Q: What does PBE0-D3(BJ)//ωB97X-D3(BJ) give for the gas-phase ion-pair formation e⁻ + BMe2F → BMe2⁺ + F⁻ + e⁻ (remark: not checked against measurements)?
A: The thermochemical threshold energy at 0 K is 9.96 eV.

Q: What does r2SCAN meta-GGA give for GaAs (F-43m) (in tension along [210], other stresses relaxed) (remark: not checked against measurements)?
A: The engineering tensile strain at the peak stress is 25 %.

Task: estimate the r2SCAN with half a core hole result for an O atom (neighbours Zn at 1.90 Å (which has 3 O), Zn at 2.00 Å (4 O), In at 2.17 Å (5 O); 2.03 Å from the defect) at an O vacancy (charge +2; the missing O was bonded to 1 In and 3 Zn; nearest metals Zn at 2.2 Å, In at 2.2 Å, Zn at 2.4 Å, Zn at 2.5 Å and Zn at 3.3 Å) in InGaZnO4 in the amorphous phase (spectrum broadened by 1 eV, photon energies calibrated using the experimental ZnO peak) (remark: not checked against measurements; a learned potential made the glass).
Answer: peak cross-section of the O K-edge absorption (1st of 2 peaks) 1.27 Mb and peak cross-section of the O K-edge absorption (2nd of 2 peaks) 0.91 Mb

Q: What does rev-vdW-DF2 give for the splitting of cyclo[CH(SiI2)CHCHCHCH] into cyclo[CH(SiI)CHCHCHCH] and atomic iodine on silicon-terminated PtSi(011) (all species adsorbed, axes b < a < c) (remark: this method missed its lab check)?
A: The activation barrier from the adsorbed reactant is 0.41 eV.

Task: estimate the harmonic transition-state theory on rev-vdW-DF2 result for bond scission in CCHCHCCHC* to give CHCCHCHC* and a carbon adatom on Rh(111) with a pre-existing nitrogen adlayer of 4.0 atoms per nm² (1.01 nm² of surface per periodic cell) (remark: this method missed its lab check on clean surfaces' barriers; the layer rearranges into a higher form than its reference, and a lower one may exist).
Answer: log10 of the forward rate constant in s⁻¹ (200 °C) -2.0, log10 of the forward rate constant in s⁻¹ (300 °C) 0.8, log10 of the forward rate constant in s⁻¹ (400 °C) 2.7 and log10 of the backward rate constant in s⁻¹ (300 °C, per site at unit coverages) 2.5

Task: estimate the rev-vdW-DF2 result for gaseous Hf(C5Me5)(BH4)2Cl (from the crystal with space group P21/c, 4 formula units per primitive cell, hypothetical packing copied from the Zr analogue).
Answer: dipole moment 5.19 D, mean Hf-Cl bond length 2.381 Å, mean Hf-C bond length 2.491 Å and mean Hf-B bond length 2.309 Å

Q: What does detailed balance with unit sticking on rev-vdW-DF2 give for I adatom on Ir(111) (remark: this method missed its lab check on binding energies)?
A: The log10 of the desorption rate constant in s⁻¹ (200 °C) is -18.6, the log10 of the desorption rate constant in s⁻¹ (300 °C) is -12.9 and the log10 of the desorption rate constant in s⁻¹ (400 °C) is -8.9.

Q: What does transition-state theory on HSE06-D3(BJ)//r2SCAN+rVV10 give for the ligand transfer F* + AlCl2(CH3) → Cl* + AlFCl(CH3), which hands Cl to a top Hf atom (originally bonded to 5 F and 1 O) on amorphous HfO2 surface with an F coverage of 6.7 nm⁻² (simulation cell with a 1.19 nm² cross-section parallel to the surface) (remark: r2SCAN+rVV10 missed its lab check on barriers; a higher saddle may lie on the way; one patch of a glass that a learned potential made; the products lie above the transition state; the surface is metastable, as it has a lower form)?
A: The log10 of the rate constant of crossing the barrier in s⁻¹ (from the adsorbed state, 150 °C) is 4.7, the log10 of the rate constant of crossing the barrier in s⁻¹ (from the adsorbed state, 250 °C) is 6.2 and the log10 of the rate constant of crossing the barrier in s⁻¹ (from the adsorbed state, 350 °C) is 7.2.

Q: What does optB88-vdW//r2SCAN+rVV10 give for the reaction TiI4 → TiI3* + I* (opening one of the surface's Si-Si bonds) on H-passivated Si(100)-2×1 with each dimer atom bonded to one H (cell footprint 1.18 nm²) (remark: r2SCAN+rVV10 missed its lab check on barriers)?
A: The activation barrier (from the adsorbed state) is 1.43 eV and the transition-state energy (relative to the separated reactants) is 0.81 eV.

Task: estimate the ωB97X-D3(BJ) result for gaseous Ga(iPr)3 (name: triisopropylgallium).
Answer: zero-point energy 7.632 eV

Q: What does optB88-vdW//rev-vdW-DF2 give for Cu(hfac)2 adsorbed on Al-terminated θ-CuAl2(001) precovered with 15.9 Al per nm² (1.83 nm² cell, hfac: hexafluoroacetylacetonate) (remark: the same calculation in rev-vdW-DF2 missed its lab check on clean surfaces; it may split as it lands; it binds differently on the clean surface)?
A: The change in adsorption energy from the clean surface (positive if weaker) is 1.59 eV.

Task: estimate the r2SCAN on r2SCAN+rVV10 geometries result for an m-Hf0.5Zr0.5O2 (110) slab in vacuum (P21/c, 4 cation layers) (Hf/Zr/Hf/Zr plane sequence, bare faces) (remark: not checked against measurements).
Answer: surface energy (mean of both faces) 1.5 J/m2, energy relative to the bulk monoclinic (P21/c) phase 897.8 meV per cation, energy of the crystal that it was cut from relative to the bulk monoclinic (P21/c) phase 0.3 meV per cation and magnitude of the difference between its faces' vacuum levels 0.02 eV

Q: What does HSE06 hybrid DFT give for defect complex of Sn_Ga and H near the interface of amorphous HfO2 on amorphous InGa3Zn2O8 (1.4 Å deep in a-InGa3Zn2O8, measured from interface 1) (remark: one site in one model; includes a wider rearrangement of the stack; the passivant doesn't stay bonded at the defect; not checked against measurements)?
A: The binding energy (positive if bound) relative to a free H atom (charge +1 before and after) is 1.59 eV, the binding energy (positive if bound) relative to a free H atom (Fermi level at the VBM of amorphous InGa3Zn2O8) is 6.22 eV, the binding energy (positive if bound) relative to a free H atom (Fermi level at mid-gap of amorphous InGa3Zn2O8) is 4.79 eV and the binding energy (positive if bound) relative to a free H atom (Fermi level at the CBM of amorphous InGa3Zn2O8) is 3.36 eV.

Task: estimate the CCSD(T)//ωB97X-D3(BJ) result for the gas-phase dissociative electron attachment e⁻ + Sc(OMe) → Sc + OCH3⁻ (remark: not checked against measurements; spin-contaminated).
Answer: thermochemical threshold energy at 0 K 3.22 eV

Task: estimate the HISS result for a substitutional bromine impurity at the oxygen site in alpha-Al2O3 (R-3c, rhombohedral) (M_tot = 0 μ_B at q = +1, M_tot = 1 μ_B at q = 0) (remark: one charge is never the lowest (negative U); from an extrapolated curve; such values missed their lab check).
Answer: relaxation energy (charge 0, from the geometry of charge +1) 2.95 eV

Q: What does r2SCAN+rVV10//rev-vdW-DF2 give for surface decomposition of SiCl2I2* to SiCl2I* + I* on the Si termination of TaSi2(10-12) (remark: not checked against measurements; the surface itself rearranges)?
A: The reaction energy (each species adsorbed separately) is -1.66 eV.

Task: estimate the CCSD(T)//ωB97X-D3(BJ) result for the gas-phase dissociative ionization e⁻ + MoOCl(OMe) → MoCl(OMe)⁺ + O + 2 e⁻ (remark: not checked against measurements; some of this molecule's thresholds have a large triples correction).
Answer: thermochemical threshold energy at 0 K 14.19 eV

Task: estimate the r2SCAN + Boltzmann transport with a constant mean free path result for cubic Mg4Rh7P6 (Im-3m, cubic) (crystal structure from r2SCAN) (remark: not checked against measurements).
Answer: transverse orbital magnetoresistance Δρ/ρ (averaged over three axes, with field times mean free path at 100 T nm) 1.2 %, transverse orbital magnetoresistance Δρ/ρ (averaged over three axes, with field times mean free path at 1000 T nm) 25 %, longitudinal orbital magnetoresistance Δρ/ρ (averaged over three axes, with field times mean free path at 100 T nm) 0.54 % and longitudinal orbital magnetoresistance Δρ/ρ (averaged over three axes, with field times mean free path at 1000 T nm) 11 %

Task: estimate the transition-state theory on optB88-vdW//r2SCAN+rVV10 result for tricarbonyl(trimethylenemethane)ruthenium adsorbed on a full inhibitor layer of butyltrihydroxysilane (bound by Si(nBu)(OH)3 → SiC4H11O3* + ½ H2; 5.6 per nm²), less one molecule per cell, on pristine TiN(100) (lateral cell area 1.78 nm², under 10 Pa of gas) (remark: not checked against measurements; with estimated vibrations).
Answer: log10 of the equilibrium fractional coverage by the intact molecule, ignoring reactions (250 °C) -6.3

Q: What does r2SCAN+rVV10 give for Mn adatom on free-standing single-layer 1T-PtSe2 with a V_Pt monovacancy (remark: this method missed its lab check; may not be converged; the atom pulls one of the sheet's from its place; a much deeper state that heals the lattice may be missing)?
A: The binding energy (at its deepest site, against the free atom, positive if bound) is 7.56 eV, the energy relative to bulk Mn (at its deepest site) is -4.10 eV and the energy relative to an adatom on the pristine sheet (at its deepest site) is -5.49 eV.

Task: estimate the r2SCAN+rVV10 result for the etch reaction ZnCl2(s) + pyridine(g) → ZnCl2(py)(g) (py = pyridine) of ZnCl2 (bulk) (Pna21).
Answer: overall reaction energy per atom removed 0.41 eV

Q: What does scalar-relativistic r2SCAN give for the isolated neutral Ru–Pd diatomic system (energetically most favorable electronic state identified)?
A: The highest occupied orbital energy (1.4 Å apart) is -4.09 eV, the highest occupied orbital energy (1.5 Å apart) is -3.62 eV, the highest occupied orbital energy (1.6 Å apart) is -4.01 eV, the highest occupied orbital energy (1.8 Å apart) is -4.41 eV, the highest occupied orbital energy (2 Å apart) is -4.57 eV and the highest occupied orbital energy (2.2 Å apart) is -4.69 eV.

Q: What does optB88-vdW//rev-vdW-DF2 give for CHNH2 adsorbed on Mo(110) (remark: the same calculation in rev-vdW-DF2 missed its lab check)?
A: The formation energy (against CH4(g), NH3(g) and H2(g)) is 0.32 eV.

Task: estimate the RPBE on rescaled r2SCAN geometries result for a free-standing (11-20) nanofilm (thickness 1.75 nm) of hexagonal WC (P-6m2, hexagonal) (12 atomic layers thick, [0001] transport direction, T = 300 K) (remark: not checked against measurements; functionals differ widely on its moments; another spin state competes).
Answer: ballistic conductance per width (Fermi level shifted by -0.2 eV) 6.56 G₀/nm, ballistic conductance per width (Fermi level shifted by -0.1 eV) 6.95 G₀/nm, ballistic conductance per width (Fermi level shifted by +0.1 eV) 10.0 G₀/nm and ballistic conductance per width (Fermi level shifted by +0.2 eV) 10.3 G₀/nm